First-principles data

r2SCAN+rVV10 gives the reaction N-H* + Cu(hfac)2 → N-Cu(hfac)* + Hhfac (Cu(hfac)2 = bis(hexafluoroacetylacetonato)copper) on amorphous Si3N4 with 4.3 NH2 and 4.3 NH per nm² (2.33 nm² cell) (remark: its edge-sharing tetrahedra may be unusually reactive; one patch of a glass that a learned potential made; the slab has a lower form) a length of the new Cu-N bond in the product of 1.77 Å.